{"compound": "Sc6AsS4", "space_group": "No. 63", "method": "r2SCAN", "nearest neighbours (Sc–S) [Å]": 2.48, "nearest neighbours (Sc–As) [Å]": 2.69}
{"compound": "calcium chloride iodide", "space_group": "No. 12", "method": "r2SCAN+rVV10", "nearest neighbours (Ca–Cl) [Å]": 2.73, "nearest neighbours (Ca–I) [Å]": 3.12}
{"compound": "Y2ZrP3", "space_group": "I4/mmm", "method": "r2SCAN", "nearest neighbours (Zr–P) [Å]": 2.68, "nearest neighbours (Y–P) [Å]": 2.76}
{"compound": "CaY2InO", "space_group": "No. 123", "method": "r2SCAN", "nearest neighbours (Ca–O) [Å]": 2.39, "nearest neighbours (Y–O) [Å]": 2.39, "nearest neighbours (Ca–In) [Å]": 3.39}
{"compound": "La2CoNi3As4", "space_group": "No. 115", "method": "r2SCAN", "nearest neighbours (Ni–As) [Å]": 2.38, "nearest neighbours (Co–As) [Å]": 2.46, "nearest neighbours (La–Co) [Å]": 3.17}
{"compound": "Hf6MoIn5", "space_group": "No. 65", "method": "r2SCAN", "nearest neighbours (Hf–In) [Å]": 2.93, "nearest neighbours (Hf–Mo) [Å]": 2.94}
{"compound": "Mg4Pt4Si3", "space_group": "C2/c", "method": "r2SCAN", "nearest neighbours (Pt–Si) [Å]": 2.33, "nearest neighbours (Mg–Pt) [Å]": 2.74, "nearest neighbours (Mg–Si) [Å]": 2.82}
{"compound": "BiSnF5", "space_group": "No. 15", "method": "r2SCAN", "nearest neighbours (Sn–F) [Å]": 2.11, "nearest neighbours (Bi–F) [Å]": 2.24}
{"compound": "Sc6Mn2In", "space_group": "No. 71", "method": "r2SCAN", "nearest neighbours (Mn–Mn) [Å]": 2.42, "nearest neighbours (Sc–Mn) [Å]": 2.67, "nearest neighbours (Sc–In) [Å]": 3.00}
{"compound": "La3CoRu", "space_group": "No. 11", "method": "r2SCAN", "nearest neighbours (Co–Co) [Å]": 2.34, "nearest neighbours (La–Co) [Å]": 2.40, "nearest neighbours (La–Ru) [Å]": 2.49}
{"compound": "Ca3Ag2", "space_group": "No. 71", "method": "r2SCAN", "nearest neighbours (Ag–Ag) [Å]": 2.76, "nearest neighbours (Ca–Ag) [Å]": 3.07}
{"compound": "Na3BaSi3", "space_group": "No. 176", "method": "r2SCAN", "nearest neighbours (Si–Si) [Å]": 2.39, "nearest neighbours (Na–Si) [Å]": 3.09, "nearest neighbours (Ba–Si) [Å]": 3.42}
{"compound": "Ag5Ge2Te7", "space_group": "No. 5", "method": "r2SCAN+rVV10", "nearest neighbours (Ge–Te) [Å]": 2.59, "nearest neighbours (Ag–Te) [Å]": 2.72}
{"compound": "PdPt6In", "space_group": "No. 123", "method": "r2SCAN", "nearest neighbours (Pd–Pt) [Å]": 2.79, "nearest neighbours (Pt–Pt) [Å]": 2.79, "nearest neighbours (Pt–In) [Å]": 2.81}
{"compound": "Ni3Co3S8", "space_group": "No. 166", "method": "r2SCAN", "nearest neighbours (Ni–S) [Å]": 2.16, "nearest neighbours (Co–S) [Å]": 2.24}
{"compound": "BaCuBi2", "space_group": "No. 129", "method": "r2SCAN+rVV10", "nearest neighbours (Cu–Bi) [Å]": 2.70, "nearest neighbours (Bi–Bi) [Å]": 3.28, "nearest neighbours (Ba–Bi) [Å]": 3.55}
{"compound": "Ta3NbZn8", "space_group": "P3m1", "method": "r2SCAN", "nearest neighbours (Zn–Zn) [Å]": 2.42, "nearest neighbours (Ta–Zn) [Å]": 2.90, "nearest neighbours (Nb–Zn) [Å]": 2.91}
{"compound": "Y2Pd4In3", "space_group": "Cmce", "method": "r2SCAN", "nearest neighbours (Pd–In) [Å]": 2.66, "nearest neighbours (Y–Pd) [Å]": 2.95}
{"compound": "Zr2AlGe3", "space_group": "No. 38", "method": "r2SCAN", "nearest neighbours (Ge–Ge) [Å]": 2.67, "nearest neighbours (Al–Ge) [Å]": 2.69, "nearest neighbours (Zr–Ge) [Å]": 2.75}
{"compound": "Sr3CaSn4O12", "space_group": "Pm", "method": "r2SCAN", "nearest neighbours (Sn–O) [Å]": 2.05, "nearest neighbours (Ca–O) [Å]": 2.39, "nearest neighbours (Sr–O) [Å]": 2.49}
{"compound": "CaTiTaIr2", "space_group": "I-4m2", "method": "r2SCAN", "nearest neighbours (Ta–Ir) [Å]": 2.56, "nearest neighbours (Ti–Ir) [Å]": 2.56, "nearest neighbours (Ca–Ir) [Å]": 3.33}
{"compound": "PrNi2Sb2", "space_group": "No. 129", "method": "r2SCAN", "nearest neighbours (Ni–Sb) [Å]": 2.52, "nearest neighbours (Pr–Ni) [Å]": 3.27}
{"compound": "Hf3TcRu2", "space_group": "P4/mmm", "method": "r2SCAN", "nearest neighbours (Hf–Ru) [Å]": 2.79, "nearest neighbours (Hf–Tc) [Å]": 2.79}
{"compound": "Co2Al3", "space_group": "I4/mmm", "method": "r2SCAN", "nearest neighbours (Co–Al) [Å]": 2.42}